Crystal & Space group & Method & Shear modulus G [GPa] & Young's modulus of elasticity [GPa] \\
\hline
scandium tin boride Sc$_{6}$Sn$_{2}$B & #225 & DFT-r2SCAN & 47 & 116 \\